Calculated properties

rev-vdW-DF2 predicts that the reaction Rh(MeCp)(chd)* + O* → Rh(MeCp)* + cyclo[CH(O)CH2CH2CHCHCH]* on Rh(111) (chd: 1,3-cyclohexadiene) (remark: this method missed its lab check; only an estimate, as no saddle converged; further bonds break past the saddle) has an activation barrier from the separately adsorbed reactants of 1.92 eV.